Computed values

bixbyite In2O3 in Ia-3, Sc on In's site, in its lowest form at each charge
functional: HSE06
remark: not checked against measurements
hydrostatic strain-induced shift in formation energy for charge state q = 0 at ΔV/V = -1.5%: -45 meV
hydrostatic strain-induced shift in formation energy for charge state q = 0 at ΔV/V = +1.5%: 43 meV
strain-induced change in formation energy of the defect in charge state 0, most favourable orientation, (001) biaxial strain of -2%: -67 meV
strain-induced change in formation energy of the defect in charge state 0, most favourable orientation, (001) biaxial strain of +2%: 51 meV
ΔE_form (-1% strain, uniaxial stress ∥ [110], q = 0, most stable orientation): -12 meV
ΔE_form (+1% strain, uniaxial stress ∥ [110], q = 0, most stable orientation): 8 meV

Ta in Im-3m, No. 229, point defect Be_Ta
functional: PBEsol
remark: this method missed its lab check
change in defect formation energy at -1.5% volumetric strain under hydrostatic deformation: -129 meV
change in defect formation energy at +1.5% volumetric strain under hydrostatic deformation: 120 meV
formation energy shift under -2% in-plane biaxial strain on (110): -221 meV
formation energy shift under +2% in-plane biaxial strain on (110): 100 meV
ΔEf at -1% strain under uniaxial stress along [100]: -29 meV
ΔEf at +1% strain under uniaxial stress along [100]: 15 meV

wurtzite AlN, O_N-C_N complex, lowest-energy configuration for each charge state
functional: HSE06
remark: not checked against measurements
formation energy relative to the unstrained crystal at -1.5% hydrostatic volume strain, charge +1, Fermi energy at the valence band edge: 59 meV
formation energy relative to the unstrained crystal at +1.5% hydrostatic volume strain, charge +1, Fermi energy at the valence band edge: -59 meV
change in defect formation energy at +2% biaxial strain in the (001) plane for charge state +1, with the Fermi level at the VBM: -61 meV
formation enthalpy change of the defect in charge state +1 with uniaxial loading along [100] to -1% strain, preferred orientation, Fermi energy at the valence-band edge: -2 meV
formation enthalpy change of the defect in charge state +1 with uniaxial loading along [100] to +1% strain, preferred orientation, Fermi energy at the valence-band edge: -14 meV

zincblende Si0.5Ge0.5, point defect Zn_Si, ordered alloy, lowest-energy configuration for each charge state
functional: HSE06
remark: not checked against measurements
hydrostatic strain-induced shift in formation energy for charge state q = 0 at ΔV/V = -1.5%: 32 meV
hydrostatic strain-induced shift in formation energy for charge state q = 0 at ΔV/V = +1.5%: -35 meV
strain-induced change in formation energy of the defect in charge state 0, most favourable orientation, (001) biaxial strain of -2%: -96 meV
ΔE_form (-1% strain, uniaxial stress ∥ [110], q = 0, most stable orientation): -19 meV
ΔE_form (+1% strain, uniaxial stress ∥ [110], q = 0, most stable orientation): -62 meV

monoclinic ZrO2, V_O-F_O complex, lowest-energy configuration for each charge state
functional: HSE06
remark: not checked against measurements
formation energy relative to the unstrained crystal at -1.5% hydrostatic volume strain, charge -1, Fermi energy at the valence band edge: 32 meV
formation energy relative to the unstrained crystal at +1.5% hydrostatic volume strain, charge -1, Fermi energy at the valence band edge: -19 meV
change in defect formation energy at -2% biaxial strain in the (001) plane for charge state -1, with the Fermi level at the VBM: 233 meV
change in defect formation energy at +2% biaxial strain in the (001) plane for charge state -1, with the Fermi level at the VBM: -232 meV
ΔEf (q = -1, EF = E_VBM) at -1% strain under uniaxial stress along [100]: 44 meV
ΔEf (q = -1, EF = E_VBM) at +1% strain under uniaxial stress along [100]: -51 meV

MnP-type NiSi in Pnma, In on Ni's site
functional: PBEsol
remark: not checked against measurements
change in defect formation energy at -1.5% volumetric strain under hydrostatic deformation: 251 meV
change in defect formation energy at +1.5% volumetric strain under hydrostatic deformation: -244 meV
formation energy shift under -2% in-plane biaxial strain on (001): 444 meV
formation energy shift under +2% in-plane biaxial strain on (001): -436 meV
ΔEf at -1% strain under uniaxial stress along [100]: 45 meV
ΔEf at +1% strain under uniaxial stress along [100]: -47 meV

α-quartz SiO2, point defect N_i, lowest-energy configuration for each charge state
functional: HSE06
remark: not checked against measurements
formation energy relative to the unstrained crystal at -1.5% hydrostatic volume strain, charge -1, Fermi energy at the valence band edge: -22 meV
formation energy relative to the unstrained crystal at +1.5% hydrostatic volume strain, charge -1, Fermi energy at the valence band edge: 30 meV
change in defect formation energy at -2% biaxial strain in the (001) plane for charge state -1, with the Fermi level at the VBM: 23 meV
change in defect formation energy at +2% biaxial strain in the (001) plane for charge state -1, with the Fermi level at the VBM: 33 meV
formation enthalpy change of the defect in charge state -1 with uniaxial loading along [100] to -1% strain, preferred orientation, Fermi energy at the valence-band edge: -31 meV
formation enthalpy change of the defect in charge state -1 with uniaxial loading along [100] to +1% strain, preferred orientation, Fermi energy at the valence-band edge: -70 meV

beta-Si3N4 in P63/m, interstitial O, in its lowest form at each charge
functional: HSE06
remark: the supercell may bias an open shell's anisotropy; a charge isn't stable at this strain; not checked against measurements
formation energy relative to the unstrained crystal at -1.5% hydrostatic volume strain, charge +1, Fermi energy at the valence band edge: 252 meV
change in defect formation energy at -2% biaxial strain in the (001) plane for charge state +1, with the Fermi level at the VBM: 728 meV
formation enthalpy change of the defect in charge state +1 with uniaxial loading along [100] to -1% strain, preferred orientation, Fermi energy at the valence-band edge: 48 meV

wurtzite BeO, V_O-V_Be complex, lowest-energy configuration for each charge state
functional: HSE06
remark: not checked against measurements
formation energy relative to the unstrained crystal at -1.5% hydrostatic volume strain, charge -2, Fermi energy at the valence band edge: 43 meV
formation energy relative to the unstrained crystal at +1.5% hydrostatic volume strain, charge -2, Fermi energy at the valence band edge: -56 meV
change in defect formation energy at -2% biaxial strain in the (001) plane for charge state -2, with the Fermi level at the VBM: -16 meV
change in defect formation energy at +2% biaxial strain in the (001) plane for charge state -2, with the Fermi level at the VBM: -341 meV
formation enthalpy change of the defect in charge state -2 with uniaxial loading along [100] to -1% strain, preferred orientation, Fermi energy at the valence-band edge: 16 meV
formation enthalpy change of the defect in charge state -2 with uniaxial loading along [100] to +1% strain, preferred orientation, Fermi energy at the valence-band edge: -61 meV

sapphire (Al2O3), H_i-Mg_Al complex, lowest-energy configuration for each charge state
functional: HSE06
remark: the pair may not be bound; not checked against measurements
formation energy relative to the unstrained crystal at -1.5% hydrostatic volume strain, charge -2, Fermi energy at the valence band edge: 257 meV
formation energy relative to the unstrained crystal at +1.5% hydrostatic volume strain, charge -2, Fermi energy at the valence band edge: -257 meV
change in defect formation energy at -2% biaxial strain in the (001) plane for charge state -2, with the Fermi level at the VBM: 706 meV
change in defect formation energy at +2% biaxial strain in the (001) plane for charge state -2, with the Fermi level at the VBM: -1134 meV
formation enthalpy change of the defect in charge state -2 with uniaxial loading along [100] to -1% strain, preferred orientation, Fermi energy at the valence-band edge: 103 meV
formation enthalpy change of the defect in charge state -2 with uniaxial loading along [100] to +1% strain, preferred orientation, Fermi energy at the valence-band edge: -228 meV

C in Fd-3m, W on C's site, in its lowest form at each charge
functional: HSE06
formation energy relative to the unstrained crystal at -1.5% hydrostatic volume strain, charge +1, Fermi energy at the valence band edge: 663 meV
formation energy relative to the unstrained crystal at +1.5% hydrostatic volume strain, charge +1, Fermi energy at the valence band edge: -646 meV
change in defect formation energy at -2% biaxial strain in the (001) plane, most favorable orientation, charge state +1, Fermi level at the VBM: 1454 meV
change in defect formation energy at +2% biaxial strain in the (001) plane, most favorable orientation, charge state +1, Fermi level at the VBM: -1392 meV
formation enthalpy change of the defect in charge state +1 with uniaxial loading along [110] to -1% strain, preferred orientation, Fermi energy at the valence-band edge: 338 meV
formation enthalpy change of the defect in charge state +1 with uniaxial loading along [110] to +1% strain, preferred orientation, Fermi energy at the valence-band edge: -347 meV

diamond cubic Si in Fd-3m, Mg on Si's site, in its lowest form at each charge
functional: HSE06
formation energy relative to the unstrained crystal at -1.5% hydrostatic volume strain, charge -2, Fermi energy at the valence band edge: 98 meV
formation energy relative to the unstrained crystal at +1.5% hydrostatic volume strain, charge -2, Fermi energy at the valence band edge: -100 meV
change in defect formation energy at -2% biaxial strain in the (001) plane, most favorable orientation, charge state -2, Fermi level at the VBM: -48 meV
change in defect formation energy at +2% biaxial strain in the (001) plane, most favorable orientation, charge state -2, Fermi level at the VBM: -523 meV
formation enthalpy change of the defect in charge state -2 with uniaxial loading along [110] to -1% strain, preferred orientation, Fermi energy at the valence-band edge: -112 meV
formation enthalpy change of the defect in charge state -2 with uniaxial loading along [110] to +1% strain, preferred orientation, Fermi energy at the valence-band edge: -121 meV

zincblende GaP in F-43m, No. 216, H_i-N_P complex, lowest-energy configuration for each charge state
functional: HSE06
remark: not checked against measurements
formation energy relative to the unstrained crystal at -1.5% hydrostatic volume strain, charge +1, Fermi energy at the valence band edge: -42 meV
formation energy relative to the unstrained crystal at +1.5% hydrostatic volume strain, charge +1, Fermi energy at the valence band edge: 38 meV
change in defect formation energy at -2% biaxial strain in the (001) plane, most favorable orientation, charge state +1, Fermi level at the VBM: -4 meV
change in defect formation energy at +2% biaxial strain in the (001) plane, most favorable orientation, charge state +1, Fermi level at the VBM: 176 meV
formation enthalpy change of the defect in charge state +1 with uniaxial loading along [110] to -1% strain, preferred orientation, Fermi energy at the valence-band edge: 7 meV
formation enthalpy change of the defect in charge state +1 with uniaxial loading along [110] to +1% strain, preferred orientation, Fermi energy at the valence-band edge: 6 meV

zincblende GaAs in F-43m, No. 216, V_As-C_As complex, lowest-energy configuration for each charge state
functional: HSE06
remark: the pair may not be bound
formation energy relative to the unstrained crystal at -1.5% hydrostatic volume strain, charge -2, Fermi energy at the valence band edge: -347 meV
change in defect formation energy at -2% biaxial strain in the (001) plane, most favorable orientation, charge state -2, Fermi level at the VBM: -1114 meV
formation enthalpy change of the defect in charge state -2 with uniaxial loading along [110] to -1% strain, preferred orientation, Fermi energy at the valence-band edge: -348 meV
formation enthalpy change of the defect in charge state -2 with uniaxial loading along [110] to +1% strain, preferred orientation, Fermi energy at the valence-band edge: -5 meV

InGaZnO4 in P2/m, N on O's site next to Sn on In's site, with its cations ordered, in its lowest form at each charge
functional: HSE06
remark: the pair may not be bound; the supercell may bias an open shell's anisotropy; not checked against measurements
formation energy relative to the unstrained crystal at -1.5% hydrostatic volume strain, charge +1, Fermi energy at the valence band edge: 51 meV
formation energy relative to the unstrained crystal at +1.5% hydrostatic volume strain, charge +1, Fermi energy at the valence band edge: -50 meV
change in defect formation energy at -2% biaxial strain in the (001) plane for charge state +1, with the Fermi level at the VBM: -185 meV
change in defect formation energy at +2% biaxial strain in the (001) plane for charge state +1, with the Fermi level at the VBM: 212 meV
ΔEf (q = +1, EF = E_VBM) at -1% strain under uniaxial stress along [100]: -17 meV
ΔEf (q = +1, EF = E_VBM) at +1% strain under uniaxial stress along [100]: 19 meV

4H-SiC in P63mc, interstitial Mo, in its lowest form at each charge
functional: HSE06
remark: not checked against measurements
hydrostatic strain-induced shift in formation energy for charge state q = 0 at ΔV/V = -1.5%: 309 meV
hydrostatic strain-induced shift in formation energy for charge state q = 0 at ΔV/V = +1.5%: -296 meV
strain-induced shift in formation energy under -2% in-plane biaxial strain on (001), charge state q = 0: 1074 meV
strain-induced shift in formation energy under +2% in-plane biaxial strain on (001), charge state q = 0: -998 meV
ΔE_form (-1% strain, uniaxial stress ∥ [100], q = 0, most stable orientation): 205 meV
ΔE_form (+1% strain, uniaxial stress ∥ [100], q = 0, most stable orientation): -205 meV